Computed values

When S on Si's site next to interstitial Ni in diamond cubic Si (Fd-3m) (net spin 0 μB at charge 0 and 1 μB at charge -1, in a metastable form at charge 0) is calculated with r2SCAN (remark: it has rearranged away from the named sites), the mass-weighted displacement ΔQ between the charge states (0/-1) is 1.25 amu^½ Å and the largest displacement of an atom between the charge states (0/-1) is 0.08 Å. When N on O's site in wurtzite ZnO (P63mc) (net spin 2 μB at charge +3 and 1 μB at charge +2) is calculated with HSE06 (remark: one charge is never the lowest (negative U)), the mass-weighted displacement ΔQ between the charge states (+3/+2) is 3.57 amu^½ Å and the largest displacement of an atom between the charge states (+3/+2) is 0.21 Å.